rev-vdW-DF2 predicts that PtSnTa2Se8 (P3m1) has a ρ_calc of 7.828 g cm⁻³, a nearest-neighbor distance averaged over all atoms of 2.618 angstrom, an a-axis length of 3.645 angstrom, a c of 24.11 angstrom and a mean distance between the tantalum site and the 6 closest atoms of 2.637 angstrom.
DFT (PBEsol) gives LaNbSe4 (P-4m2) a ρ_calc of 6.062 g cm⁻³, a nearest-neighbor distance averaged over all atoms of 2.751 angstrom, an a-axis length of 4.603 angstrom, a c of 7.079 angstrom and a mean distance between the lanthanum site and the 4 closest atoms of 2.891 angstrom.
MACE-MPA-0 (machine-learned potential) predicts that AlGaPAs (Pm) has a formation enthalpy of -0.5 eV/atom.
DFT (LDA) predicts that Au₃AgIn (P3m1) has an average volume per atom of 19 Å^3/atom.
DFT (PBEsol) gives CsCl-type TiRu an electronic density of states near the Fermi level (within about 0.2 eV) of 0.263 states/eV per atom and a mean Fermi speed of 6.899 10⁵ m/s.
MACE-MPA-0 (machine-learned potential) predicts that Ba₃ZrHf₂O₉ (P-3m1) has a bulk elastic modulus of 156 GPa.
DFT (PBE) predicts that low-temperature Mn₄Al₁₁ ((100) biaxial strain, ε_∥ = +3.6%, ε_⊥ = 0) (remark: doubtful) has a theoretical band gap of 0.0 eV.
r2SCAN+rVV10 predicts that ordered HgS₀.₅Te₀.₅ (P-4m2) (+1% uniaxial strain parallel to [001]) has a theoretical band gap of 0.0 eV.
DFT (r2SCAN) gives TaNb3VN5 (R3m) (at 4 GPa) a volume change of -1.236 %.
MS2 gives CoPt₂NiSi₄ (Pm) (pressurized to 6 GPa) an electronic density of states near the Fermi level (within about 0.2 eV) of 0.275 states/eV per atom.
PET-MAD-S 1.6 (machine-learned potential) predicts that rutile TaO2 (P42/mnm) (+0.5% biaxial strain in the (001) plane) has an energy relative to the unstrained structure of 0.706 meV atom⁻¹ and a mean biaxial stress (tension positive) of 1.952 GPa.
EAM (force field) predicts that Fe₃Co₄Pt (Cmmm) (+2.4% uniaxial strain parallel to [001]) (remark: doubtful: it relaxed to a cell whose proportions differ from the given one's by over 8%) has an energy relative to the unstrained structure of 4.354 meV atom⁻¹ and a uniaxial stress (+ tensile, − compressive) of 5.178 GPa.